First-principles data

Au1 Pt2 in #139, (110) surface plane, 7.9-Å-thick slab by HSEsol (remark: doubtful: it includes the strain energy of another functional's geometry) → specific surface energy 1.9 J m-2
Cd2 Eu1 Sb2 in #164, (10-11) surface plane, 10.7-Å-thick slab by HSE06 (remark: doubtful: it includes the strain energy of another functional's geometry) → specific surface energy 0.3 J m-2
Au2CuSn4 in C2/m, (110) surface, 3.9 Å film by HSE06 (remark: doubtful: it includes the strain energy of another functional's geometry) → specific surface energy 0.6 J m-2
Pt1 S2 Sn1 Te2 in #44, (010) surface plane, 7.8-Å-thick slab by r2SCAN → specific surface energy 0.4 J m-2
Sm2Ti2O5S2 in I4/mmm, (101) surface, 3.7 Å film by MACE-MPA-0 (machine-learned potential) → specific surface energy 0.7 J m-2
Br1 I2 La1 in #11, (001) surface plane, 7.5-Å-thick slab by HSE06 → specific surface energy 0.0 J m-2
La1 Pd2 Sn2 in #12, (010) surface plane, 10.2-Å-thick slab by vdW-DF-C09 → specific surface energy 1.5 J m-2
Ni1 Ru3 in #187, (11-20) surface plane, 8.0-Å-thick slab by PBEsol → specific surface energy 3.4 J m-2
Ag3 Te1 in #194, (0001) surface plane, 7.1-Å-thick slab by r2SCAN+SOC → specific surface energy 0.6 J m-2
Al1 Cu1 Mo2 Ru4 in #166, (11-20) surface plane, 4.3-Å-thick slab by r2SCAN → specific surface energy 2.6 J m-2
Ag1 Al1 Zr1 in #187, (11-20) surface plane, 4.5-Å-thick slab by PBEsol → specific surface energy 1.7 J m-2
Ir3Cu2 in R-3m, (10-11) surface, 9.2 Å film by HSE06 (remark: doubtful: it includes the strain energy of another functional's geometry) → specific surface energy 2.6 J m-2
MgZn2Te3 in Cmc21, (110) surface, 12.8 Å film by HSE06 → specific surface energy 0.3 J m-2
Pd8 Pt2 Sn1 in #12, (001) surface plane, 17.8-Å-thick slab by r2SCAN-L (remark: doubtful: it includes the strain energy of another functional's geometry) → specific surface energy 1.8 J m-2
C4 Mo1 Ti2 W1 in #160, (11-20) surface plane, 6.1-Å-thick slab by r2SCAN → specific surface energy 2.9 J m-2
Bi1 Sc2 Se1 in #166, (10-10) surface plane, 6.9-Å-thick slab by PET-MAD-S 1.6 (machine-learned potential) → specific surface energy 0.8 J m-2
Ag1 Mg2 Ni1 in #225, (110) surface plane, 6.7-Å-thick slab by PET-OMat-S (machine-learned potential) → specific surface energy 1.0 J m-2
Hf1 P2 Sc2 in #127, (100) surface plane, 13.8-Å-thick slab by MACE-MPA-0 (machine-learned potential) → specific surface energy 1.9 J m-2
Mn1 Pd4 Ti3 in #123, (110) surface plane, 8.7-Å-thick slab by PBEsol → specific surface energy 2.0 J m-2
Al1 Cr1 Cu1 in #129, (100) surface plane, 8.8-Å-thick slab by r2SCAN → specific surface energy 2.5 J m-2
Pd5 Te1 in #65, (010) surface plane, 11.5-Å-thick slab by HSE06 (remark: doubtful: it includes the strain energy of another functional's geometry) → specific surface energy 1.3 J m-2
Ge1 Mo1 Si1 in #123, (110) surface plane, 6.9-Å-thick slab by PBEsol → specific surface energy 2.2 J m-2
Ba1 Cu2 Mg1 in #194, (10-10) surface plane, 7.8-Å-thick slab by PET-MAD-S 1.6 (machine-learned potential) → specific surface energy 1.0 J m-2
BaYAgSe3 in Cmcm, (110) surface, 8.1 Å film by r2SCAN → specific surface energy 0.6 J m-2